| crystal | symmetry | system | functional | height of N above the film's highest atom [Å] | shortest distance from adsorbed N to Al [Å] |
|---|---|---|---|---|---|
| Al3Sc | Pm-3m | free-standing 0.72 nm thick (110) film, 5 atomic layers, both faces Al-terminated, with 4.2 N atoms/nm² adsorbed in an ordered layer on the top face | r²SCAN | 0.28 | 1.75 |